Calculated properties

| Compound | Symmetry | Case | Theory | Remark | Result | experiment |
|---|---|---|---|---|---|---|
| LaAg2 | Imma | Mg(Ag), 1 out of 16 | r²SCAN | - | substitution energy 0.26 eV | - |
| Ti3Sn | Pm-3m | (111) surface, 7.2-Å-thick slab | GGA-PBE | - | average DOS within approximately ±0.2 eV of the Fermi level 1.711 states/eV per atom | - |
| PbSiGe2 | R3m | P(Ge) (next to 1 Pb and 3 Si), 1 out of 14 | GGA-PBEsol | - | average DOS within approximately ±0.4 eV of the Fermi level 0.250 states/eV per atom | - |
| Hg2SiO4 | Fddd | Vac(Hg)⁰, 28-atom supercell, referenced to the pure elements | DFT-LDA | doubtful: it includes the strain energy of another functional's geometry | ΔEf 4.03 eV | - |
| AsI3 | R-3 | - | PBE+D3(BJ) | - | heat of formation -0.54 eV/atom | formation enthalpy -58.2 kJ/mol (D0_5, trigonal, 298 K) |
| dimolybdenum carbide (Mo2C) | Pbcn | (001) surface, 7.8-Å-thick slab | DFT-LDA | doubtful: it includes the strain energy of another functional's geometry | surface energy γ 3.76 J m⁻² | - |
| pyrite-type palladium diantimonide | - | (001) surface, 12.9-Å-thick slab | rev-vdW-DF2 | - | average DOS within approximately ±0.2 eV of the Fermi level 0.298 states/eV per atom | - |
| ordered Si2.5Ge1.5C | C2 | Vac(Si)⁰ (site 2 of 3), 30-atom supercell, referenced to the pure elements | SevenNet-l3i5 (machine-learned potential) | - | ΔEf 0.99 eV | - |
| ordered W0.25Mo0.75S2 | Pmm2 | As(S) (site 3 of 4), 1 out of 16 | r2SCAN+D3(BJ)-ATM+SOC | doubtful: it includes the strain energy of another functional's geometry | substitution energy 2.19 eV | - |
| Ti2GeO6 | C222 | - | GGA-PBE | - | heat of formation -2.56 eV/atom | - |
| LuAsO4 | I41/amd | - | LDA+U | doubtful | hole effective mass (harmonic mean over directions) 3.372 mₑ | - |
| marcasite-type iron diselenide | - | Co(Fe), 1 out of 8 | GGA-PBEsol | - | cell length a 4.744 angstrom; lattice constant b 5.698 angstrom; unit-cell parameter c 3.554 angstrom; ⟨d⟩ from the doped site to its 6 NNs 2.360 angstrom; change in average atomic volume 0.542 % | - |